We ran M06-HF on Cs2YbCl4 (I4/mmm) (pressure: 4.5 GPa) (remark: 4f levels left out) and found that its calculated bandgap energy is 11.27 eV.
When Sr2Cd2SiGe (P4mm) (in the Sr2Mg2SiGe lattice) is calculated with LDA, the calculated bandgap energy is 0.00 eV.
When BiSbOS2 (P4/nmm) is calculated with rSCAN, the calculated bandgap energy is 0.30 eV.
When Sc2AuIn (P4/mmm) is calculated with SG4, the calculated bandgap energy is 0.00 eV.